Simulation summary

crystal; symmetry; case; theory; result; measured
LaTaN2O; #46; -; HSE06 hybrid DFT; theoretical electronic band gap 1.9 eV; LaTaN2O (perovskite): optical gap = 2.0 eV (powder, 298 K, diffuse reflectance onset)
ordered Mg0.25Zn0.75ZrRh; #107; -0.8% uniaxial deformation along [001]; DFT (PBEsol); "average DOS within approximately ±0.4 eV of the Fermi level 0.606 states/eV per atom; elastic strain energy 0.458 meV atom⁻¹; uniaxial stress (+ tensile, − compressive) -1.104 GPa"; -
Pb3CdSnS5; #160; [0001] axis strained by +1%, remaining dimensions unchanged; DFT (PBEsol); "elastic strain energy 0.683 meV atom⁻¹; uniaxial stress (+ tensile, − compressive) 0.908 GPa"; -
In2BiSbS2; #8; -; rVV10; ΔH_f -0.4 eV atom⁻¹; -
ScAlSi2O7; C2; -; r²SCAN+rVV10; theoretical direct band gap 5.265 eV; -
Y4Te3Se2S2; #5; -; r2SCAN meta-GGA; ΔH_f -1.9 eV atom⁻¹; -
CaMgRh2O2; #69; -; MS-PBEl; ΔH_f -0.9 eV atom⁻¹; -
CsCuSe; #63; [100] axis strained by +2.4%, remaining dimensions unchanged; HSE06 hybrid DFT; lowest zone-center optical phonon frequency (negative if imaginary) 22.52 cm^-1; -
Zr3Cu2; I4/mmm; -; HSE06 hybrid DFT; average DOS within approximately ±0.2 eV of the Fermi level 0.648 states/eV per atom; -
NaZnAsO4; #82; -; HSE06 hybrid DFT; theoretical direct band gap 5.215 eV; -
Fr2CsI3Cl6; #12; -; r2SCAN meta-GGA; "average high-frequency dielectric constant 3.234; mean long-wavelength refractive index 1.798"; -
Sc3GaO; #221; -; r2SCAN meta-GGA; "average DOS within approximately ±0.2 eV of the Fermi level 0.598 states/eV per atom; VRH shear modulus G 72.05 GPa; VRH-averaged elastic modulus E 178.2 GPa; elastic stiffness constant C11 215.5 GPa; elastic stiffness constant C12 61.23 GPa; elastic stiffness constant C44 68.85 GPa"; -
La2B3C; #44; -; PET-OMAD-S (machine-learned potential); cell volume per atom 13 A^3/atom; -
ordered Al2CS0.5Se0.5; #82; -; DFT (PBEsol); static dielectric constant 11; -
LiHfRhPb; F-43m; -; PET-MAD-S 1.6 (machine-learned potential); ΔH_f -0.5 eV atom⁻¹; -
ordered InSe0.75S0.25; #160; pressure: 2 GPa; r²SCAN+D3(BJ); "unit-cell parameter a 3.933 Å; unit cell dimension c 48.45 Å; volumetric mass density 5.589 g/cm³; mean nearest-neighbour distance 2.592 Å; shortest S–X distance (X in the first shell) 2.529 Å; maximum first-shell S–neighbour separation r_max 2.529 Å"; -